DFT results

Compound & Functional & Remark & Atomic binding energy at the strongest binding site (free-atom reference, exothermic positive) [eV] & Formation energy at the deepest site with ½ F$_{2}$ as reference [eV] & Relative stability vs an adatom on the pristine sheet at the deepest site (negative = more stable) [eV] \\
\hline
one F atom on free-standing graphene with a trivacancy & HSE06-D3(BJ) on r2SCAN+rVV10 geometries & barely checked against measurements & 4.90 & -4.14 & -3.66 \\